Within DFT-PBEsol, ScSbSe3 (P21/m) is found to have a transverse speed of sound in a polycrystal of 1.682 km/s and an elastic Debye temperature of 187.1 K.

ZnCd3Mg2Te6 (C222) was studied in DFT-PBEsol, where its transverse speed of sound in a polycrystal equals 1.665 km/s and its elastic Debye temperature equals 174.1 K.

Within DFT-PBEsol, ordered Y2Se0.5S2.5 (P-1) is found to have a transverse speed of sound in a polycrystal of 2.844 km/s and an elastic Debye temperature of 319.4 K.

Ga2AlBN4 (R3m) was studied in DFT-PBEsol, where its transverse speed of sound in a polycrystal equals 4.092 km/s and its elastic Debye temperature equals 638.7 K.

Within PET-MAD-S 1.6 (machine-learned potential), Pt4Sc2YLaMg2 (C222) is found to have a transverse speed of sound in a polycrystal of 1.398 km/s and an elastic Debye temperature of 170.4 K.

Within DFT-PBEsol, Ni4Pt3Co (P4/mmm) is found to have a transverse speed of sound in a polycrystal of 2.650 km/s and an elastic Debye temperature of 382.6 K.

Within DFT-PBEsol, Zn7MgS6O2 (P3m1) is found to have a transverse speed of sound in a polycrystal of 2.783 km/s and an elastic Debye temperature of 359.1 K.

Within DFT-PBEsol, KRb2CsH4 (P4/mmm) is found to have a transverse speed of sound in a polycrystal of 1.798 km/s and an elastic Debye temperature of 198.2 K.

Li2ScTlS2Se2 (P1) was studied in PET-OMat-S (machine-learned potential), where its transverse speed of sound in a polycrystal equals 1.604 km/s and its elastic Debye temperature equals 182.2 K.

AlCuRh2 (P4/mmm) was studied in DFT-PBEsol, where its transverse speed of sound in a polycrystal equals 3.033 km/s and its elastic Debye temperature equals 432.4 K.

Within PET-OMAD-S (machine-learned potential), Cd2ZnHgTe4 (Pmm2) is found to have a transverse speed of sound in a polycrystal of 1.526 km/s and an elastic Debye temperature of 159.6 K.

Within DFT-PBEsol, InSc5N6 (Pmmm) is found to have a transverse speed of sound in a polycrystal of 5.335 km/s and an elastic Debye temperature of 779.7 K.

AlGa2PAs2 (P3m1) was studied in DFT-HSE06, where its transverse speed of sound in a polycrystal equals 3.363 km/s and its elastic Debye temperature equals 396.3 K.

Within DFT-r2SCAN, Cu3Pt (I4/mmm) is found to have a transverse speed of sound in a polycrystal of 2.182 km/s and an elastic Debye temperature of 314.6 K.

CdMgPt4La4 (C2/m) was studied in PET-MAD-S 1.6 (machine-learned potential), where its transverse speed of sound in a polycrystal equals 1.348 km/s and its elastic Debye temperature equals 157.2 K.

Within DFT-PBEsol, Al2Sc2GaN5 (C2) is found to have a transverse speed of sound in a polycrystal of 4.080 km/s and an elastic Debye temperature of 594.2 K.

Within MACE-MPA-0 (machine-learned potential), PbSnBe2PAs3 (P1) is found to have a transverse speed of sound in a polycrystal of 2.379 km/s and an elastic Debye temperature of 280.5 K.

Pb3Ca2BaS6 (C2/m) was studied in PET-MAD-S 1.6+D3(BJ) (machine-learned potential), where its transverse speed of sound in a polycrystal equals 2.420 km/s and its elastic Debye temperature equals 269.1 K.

BiGaCdTe2Se2 (C2) was studied in DFT-PBEsol, where its transverse speed of sound in a polycrystal equals 1.256 km/s and its elastic Debye temperature equals 139.7 K.

Within PET-OMat-S (machine-learned potential), YLu3Zn2In2 (P-4m2) is found to have a transverse speed of sound in a polycrystal of 1.789 km/s and an elastic Debye temperature of 207.4 K.

GaAl3Sc4O12 (P-1) was studied in DFT-PBEsol, where its transverse speed of sound in a polycrystal equals 4.946 km/s and its elastic Debye temperature equals 776.0 K.

Within MACE-MPA-0 (machine-learned potential), GaInZnTeS3 (P1) is found to have a transverse speed of sound in a polycrystal of 2.211 km/s and an elastic Debye temperature of 247.3 K.

Ti2Mn2AlGa3 (I4mm) was studied in DFT-r2SCAN (remark: doubtful), where its transverse speed of sound in a polycrystal equals 3.341 km/s and its elastic Debye temperature equals 448.8 K.

Within DFT-PBEsol, Bi2CaBaO4I2 (Amm2) is found to have a transverse speed of sound in a polycrystal of 1.805 km/s and an elastic Debye temperature of 211.2 K.

Within DFT-PBEsol, HgGa2SeTe3 (P1) is found to have a transverse speed of sound in a polycrystal of 1.679 km/s and an elastic Debye temperature of 179.1 K.

Within MACE-MPA-0 (machine-learned potential), Cu10AgAu (C2/m) is found to have a transverse speed of sound in a polycrystal of 2.097 km/s and an elastic Debye temperature of 297.7 K.

Bi3YSe4F4 (P3m1) was studied in rVV10, where its transverse speed of sound in a polycrystal equals 1.503 km/s and its elastic Debye temperature equals 176.2 K.

Within MACE-MPA-0+D3(BJ) (machine-learned potential), InHg2AgSe3S (Cm) is found to have a transverse speed of sound in a polycrystal of 1.202 km/s and an elastic Debye temperature of 133.4 K.

Within DFT-PBEsol, Hg3CaF8 (Pm-3m) is found to have a transverse speed of sound in a polycrystal of 1.552 km/s and an elastic Debye temperature of 217.2 K.

InMoCa2N (P4/mmm) was studied in DFT-PBEsol, where its transverse speed of sound in a polycrystal equals 3.100 km/s and its elastic Debye temperature equals 380.5 K.

Within rev-vdW-DF2, Cd2Pb2SSe3 (Pm) is found to have a transverse speed of sound in a polycrystal of 1.820 km/s and an elastic Debye temperature of 204.3 K.

Au2ZnMgK2Se4 (C222) was studied in DFT-PBEsol, where its transverse speed of sound in a polycrystal equals 0.915 km/s and its elastic Debye temperature equals 104.1 K.